Ga vacancy near the interface of Al2O3 on GaN(0001), 0.8-Å depth in GaN relative to interface 1, (0001) (Ga-polar) GaN face adjoining Al2O3, bonded to 3 N plus 1 O atoms by HISS (remark: one site in one model; includes a wider rearrangement of the stack; not converged with the cell's size; the same calculation in HSE06 missed its lab check) → effective correlation energy U (negative for negative-U behavior), charge state -2 0.57 eV
interstitial oxygen in amorphous gallium zinc oxide (Ga:Zn = 2:1), at a site where it rests at charge 0 as a peroxide ion, with O bonded to Ga at 1.92 Å, Zn at 1.96 Å, and O bonded to Ga at 1.87 Å by DFT (r2SCAN) (remark: a learned potential made the glass; not checked against measurements, and a related check on crystals missed; a single hole may be bound too weakly; one site in one model; a lower form of another sort isn't counted; the holes would rather be in the valence band) → defect correlation energy U_eff -0.03 eV
vacant O site near the boundary between non-crystalline Al2O3 and non-crystalline In3GaZn2O8, z = 6.8 Å into a-In3GaZn2O8 (z = 0 at interface 1), bonding neighbors: 1 Ga, 1 In, 2 Zn by TASK (remark: one site in one model; includes a wider rearrangement of the stack; not converged with the cell's size; an unsure charge correction; a lower structure may be missing; the same calculation in HSE06 missed its lab check) → effective correlation energy U (negative for negative-U behavior), charge state +1 0.38 eV
interstitial O in amorphous In-Ga-Zn oxide (In:Ga:Zn = 10:1:1), at a site where it rests at charge 0 as a peroxide ion, with O bonded to Ga at 1.86 Å, In at 2.40 Å, and O bonded to Zn at 2.19 Å, In at 2.20 Å, In at 2.22 Å by DD-PBE0 (remark: a learned potential made the glass; not checked against measurements, and a related check on crystals missed; a single hole may be bound too weakly; one site in one model) → defect correlation energy U_eff 0.35 eV